Computed values

PBEsol on HSE06 geometries predicts that interstitial O (charge -2; 0.8 Å into the amorphous In3GaZn2O8 from the interface; nearest its centre are O at 0.0 Å, Zn at 2.0 Å and Zn at 2.0 Å) in a stack of amorphous HfO2 on an amorphous In3GaZn2O8 substrate (remark: atoms' shifts narrowly missed their lab check; one small model of the interface; includes a wider rearrangement of the stack) has an initial-state Zn 2p binding-energy shift caused by the defect (one atom 2.0 Å from the defect's centre, the lower in value of 2 sorts there) of -0.69 eV, an initial-state Zn 2p binding-energy shift caused by the defect (one atom 2.0 Å from the defect's centre, the higher in value of 2 sorts there) of -0.10 eV, an initial-state In 3d binding-energy shift caused by the defect (one atom 2.1 Å from the defect's centre) of -0.08 eV, an initial-state In 3d binding-energy shift caused by the defect (one atom 2.3 Å from the defect's centre) of -0.23 eV, an initial-state O 1s binding-energy shift caused by the defect (one atom 2.6 Å from the defect's centre) of -1.05 eV and an initial-state O 1s binding-energy shift caused by the defect (one atom 2.7 Å from the defect's centre) of -0.41 eV.